Calculated properties

We ran HSE06 on r2SCAN geometries on an In atom (neighbours O at 2.15, 2.16, 2.19, 2.19, 2.26 and 2.35 Å; nearest metal In at 3.30 Å; 4.85 Å from the defect) at an O vacancy (charge +1; the missing O was bonded to 1 In, 1 Ga and 2 Zn; nearest metals In at 1.7 Å, Ga at 2.0 Å, Zn at 2.3 Å, Zn at 2.6 Å and Ga at 3.5 Å) in amorphous InGaZnO4 (cooled at 3 K/ps) (remark: a learned potential made the glass; this form is never the stable one in HSE06) and found that its N_s↑ − N_s↓ in the atom's PAW sphere is 0.002 electrons, its spin-up minus spin-down p occupancy of the atom's PAW sphere is 0.000 electrons and its d-projected spin population within the atomic PAW sphere is 0.000 electrons.